## O at 14.3 atoms per nm² sandwiched by CsCl-type RhAl(110) on either side, layers listed bottom to top, close-packed directions aligned
r2SCAN results
remark: an idealized interface
net Bader charge per area of the O: -23.7 e/nm²

## the hcp Ru(0001) / 3.5 O atoms per nm² / hcp Ru(0001) junction, listed from the bottom up, close-packed rows parallel
r2SCAN results
remark: an idealized interface
net Bader charge per area of the O: -3.0 e/nm²

## hcp Ru(0001) / 15.9 O atoms per nm² / fcc Rh(111) junction, from bottom to top, strain no more than 0.3%, close-packed rows aligned
r2SCAN results
remark: an idealized interface
net Bader charge per area of the O: -14.2 e/nm²

## bcc Mo(110) / 14.2 O atoms per nm² / bcc W(110) junction, from bottom to top, strain no more than 0.3%, close-packed rows aligned
r2SCAN results
remark: an idealized interface
net Bader charge per area of the O: -16.7 e/nm²

## Pd3Si-terminated Fe2P-type Pd2Si(0001) / 2.8 O atoms per nm² / Pd3Si2-terminated Fe2P-type Pd2Si(0001) junction, layers listed bottom to top, parallel close-packed rows, the two electrodes aligned
r2SCAN results
remark: an idealized interface; a lower structure may exist
net Bader charge per area of the O: -4.3 e/nm²

## Mo/Mo via interface, bcc (110) on both sides, with 10.7 O atoms/nm² at the interface, layers listed bottom to top, close-packed directions aligned
r2SCAN results
remark: an idealized interface
net Bader charge per area of the O: -12.7 e/nm²